Simulation summary

1. SrMoO$_3$ (P2$_1$/m): r²SCAN+U largest atomic moment 1.04 μB, magnetisation 0.00 T, lead of parallel spins over the best other order -100 meV per magnetic atom